DFT results

* dissociation of adsorbed Al(N(CH3)3) into adsorbed Al and adsorbed N(CH3)3 on the Al-terminated NiAl(100) surface: rev-vdW-DF2 length of the breaking Al-N bond in the transition state 3.44 Å, imaginary frequency of the transition state (magnitude, rigid slab) 49 cm-1, net Bader charge of the adsorbate at the transition state -0.07 e, ZPE correction to the forward barrier -0.07 eV
* decomposition of adsorbed Al(N(CH3)2)2(Me-amd) to adsorbed Al(N(CH3)2)(Me-amd) and N(CH3)2 on the (110) surface of RuAl terminated by aluminum and ruthenium, Me-amd: N,N'-dimethylacetamidinate: rev-vdW-DF2 length of the breaking Al-N bond in the transition state 2.54 Å, imaginary frequency of the transition state (magnitude, rigid slab) 136 cm-1, net Bader charge of the adsorbate at the transition state -0.08 e, ZPE correction to the forward barrier 0.01 eV